Computed values

CaPtAl (space group P4/nmm), Sr incorporated on the Ca sublattice (Sr_Ca), 1 in 8 by HSE06 (remark: doubtful: it includes the strain energy of another functional's geometry) → substitutional energy 0.28 eV
In3Al2N4As (space group R3m) by r2SCAN+SOC → electronic density of states near the Fermi level (within about 0.2 eV) 0.053 states/eV per atom
ScHfAu4 (110) surface (space group P4/mmm), 7.5 Å film by r2SCAN+D3(BJ) → electronic density of states near the Fermi level (within about 0.2 eV) 0.562 states/eV per atom
La2SeF2Cl2 (space group R-3m) by LDA → CBM effective mass 0.92 m0